FeCo$_{2}$In$_{4}$ [I4/mmm, #139] / r2SCAN (remark: doubtful; without LO-TO splitting) / highest Γ-point phonon frequency: 243 cm^-1
AgAlSiS$_{4}$ [I$\bar{4}$, #82] / TASK / conduction-band effective mass: 0.66 m₀
Cl3K2Rb [P-3m1] / PBEsol / heat of formation: -1.98 eV atom⁻¹
In$_{7}$P$_{3}$As$_{4}$ [R3m, #160] / PBEsol+D3 / calculated energy gap: 0.00 eV